Simulation summary

With PBEsol, we obtain for rocksalt CaO with 4 Ca replaced by Zn in a supercell of 16 formula units (one special quasirandom structure, stress-free, space group P1) (remark: not checked against measurements; functionals give different space groups) a minimum Γ-point optical phonon wavenumber (32-atom cell, without LO/TO splitting) of 62 cm⁻¹ and a maximum optical phonon frequency at Γ (32-atom cell, LO–TO splitting neglected) of 505 cm⁻¹.

With r²SCAN on r²SCAN+rVV10 geometries, we obtain for a C atom (in C8H21N2Sn; bonded to 3 H and N; one of 4 alike) of the adsorbed product of the step O-H* + Sn(tBu)(NMe2)3 → O-Sn(tBu)(NMe2)2* + HNMe2 on hydroxylated wurtzite ZnO(0001), with 5.6 bridging OH per nm² (coverage 0.92 per nm²) (remark: the slab has an unscreened polarization field; the product may have lower forms) a C Bader charge (ground state) of 0.32 e, a Bader charge of C with the core hole (hole charge included) of -0.79 e, an extra electrons in the adsorbate's Bader volumes with the core hole relative to the ground state (overestimate of charge transfer) of 0.17 and a range (max − min) of C 1s shifts over like atoms in the initial-state approximation of 0.43 eV.

Calculations on an ordered substitutional alloy with As occupying 1/16 of the Ge sites in Ge [Fd-3m] (F-43m Ge15As cell, zero net charge, (111)[11-2] shear deformation with all other strains free to relax) with HSE06 on r²SCAN geometries (remark: not checked against measurements; a rough estimate, from a coarse k-mesh; earlier instabilities weren't tested) yield an ideal shear strength (estimated at the r2SCAN peak strain) of 6.03 GPa.

With r2SCAN, we obtain for the 12 O atoms (those within 4 Å of the defect) at an O vacancy holding one H (charge +1; as H on metal; the missing O was bonded to 2 In and 2 Ga; nearest metals Ga at 2.0 Å, In at 2.0 Å, In at 2.2 Å, Ga at 2.5 Å and Ga at 3.7 Å) in amorphous In-Ga oxide (In:Ga = 2:1) (remark: not checked against measurements; a learned potential made the glass; without the cell's charged background, about 0.2 eV higher per unit of positive charge) an average initial-state O 1s core-level binding energy shift relative to the same atoms in the defect-free structure of 0.13 eV.

Calculations on nitrogen-doped polar orthorhombic Hf0.5Zr0.5O2 (space group Pca2_1), N on 3.12% of anion sites, compensating V_O on 1.56% of O sites ((001) layer under equibiaxial strain of -2%, one Hf16Zr16O61N2 special quasi-random cell, domain-wall-free switching with interchange of spacer and polar sublayers) with LDA (remark: the same calculation in r2SCAN+rVV10 missed its lab check; real films switch at far lower fields) yield an intrinsic coercive field from the maximum slope of the switching path, forward of 11.0 MV/cm and a homogeneous-switching coercive field from the path's steepest slope, backward of 8.0 MV/cm.

With PBEsol on r²SCAN+rVV10 geometries, we obtain for a free-standing α-Al2O3(11-20) thin film (corundum, R-3c, 6 cation layers) (orientation given for a 4.8 × 4.8 × 13.0 Å bulk cell, top and bottom each with 1 × (O exchanged for 2 Cl) per 36 Å²) (remark: not checked against measurements) a surface formation energy (mean of both faces, relative to the crystal and free HCl and H2O at 0 K) of 1.52 J m-2, an energy relative to the bulk α (corundum, R-3c) phase and free HCl and H2O at 0 K of 280.7 meV per cation, an E(products) − E(reactants) per O replaced by 2 Cl when the clean slab reacts with HCl and liberates H2O of -1.414 eV and an absolute electrostatic potential energy difference between the vacuum regions on either side of the slab of 0.00 eV.

With rev-vdW-DF2, we obtain for Cu(acac)2* ⟶ Cu(acac)* + acac* over Al-terminated θ-CuAl2(001) at a precoverage of 1.6 CH3CH(CH2)CH3 nm⁻² (1.83 nm² cell, acac: acetylacetonate) (remark: this method missed its lab check on clean surfaces' barriers; the surface itself rearranges; a bond is so stretched that an adsorbate may be little more than its pieces; the layer rearranges into a lower form than its reference; an adsorbed state may be short-lived; it may split as it lands; counts from the reactant's rearranged layer) an Ea from the adsorbed reactant of 0.04 eV.

With r²SCAN on HSE06 geometries, we obtain for the Nb-La pair (Nb_Hf–La_Hf) in monoclinic HfO2 (charge +2, spin 1, about C1 symmetry, nucleus: O with 3 Hf at 2.13 to 2.29 Å and 1 O at 2.36 Å, with the most spin) an electric quadrupole interaction constant eQV_zz/h of O-17 of -11.7 MHz and a net spin within the atom's Voronoi cell of 0.679 electrons.